## palladium (Fm-3m, #225), in tension along [111], other stresses relaxed
DFT-r2SCAN results
remark: not checked against measurements; a lower, probably false magnetic state was set aside; in r2SCAN an instability sets in before the peak
engineering tensile strain at the peak stress: 27.5 %

## niobium disilicide (P6222, #180), C40 structure, in tension along [10-10], other stresses relaxed
DFT-r2SCAN results
remark: not checked against measurements
engineering tensile strain at the peak stress: 15 %

## Co (P63/mmc), in tension along [2-1-10], other stresses relaxed
RPBE results
remark: not checked against measurements; the functionals may not fail in the same way
engineering tensile strain at the peak stress: 7.0 %

## ZnCu (Pm-3m, #221), in tension along [111], other stresses relaxed
DFT-r2SCAN results
remark: not checked against measurements; in r2SCAN an instability sets in before the peak
engineering tensile strain at the peak stress: 17.5 %